* bare W(110), reaction ZrCl4 → ZrCl3* + Cl* at a full inhibitor layer of aniline (bound by aniline → C6H6N* + ½ H2; 2.0 per nm²), less one molecule per cell,, 1.48 nm² cell: r2SCAN+rVV10 Bader charge of the reacting Zr atom at the transition state 1.75 e, Bader charge of the reacting Cl atom at the transition state -0.67 e
* β-ZrF4(100), ligand transfer F* + Si(CH3)4 → CH3* + SiF(CH3)3, which hands CH3 to a top Zr atom (originally bonded to 6 F), 1.54 nm² cell: r2SCAN+rVV10 Bader charge of the reacting Zr atom at the transition state 2.80 e, Bader charge of the reacting F atom at the transition state -0.79 e, Bader charge of the reacting Si atom at the transition state 2.85 e, Bader charge of the reacting C atom at the transition state -0.54 e
* fluorinated monoclinic ZrO2(-111), with 18.0 F per nm², ligand transfer F* + SiHCl(CH3)2 → Cl* + SiHF(CH3)2, which hands Cl to a top Zr atom (originally bonded to 5 F and 3 O), 1.33 nm² cell: r2SCAN+rVV10 (remark: the starting site has a lower form; the surface is metastable, as it has a lower form) Bader charge of the reacting Zr atom at the transition state 2.75 e, Bader charge of the reacting F atom at the transition state -0.83 e, Bader charge of the reacting Si atom at the transition state 2.86 e, Bader charge of the reacting Cl atom at the transition state -0.64 e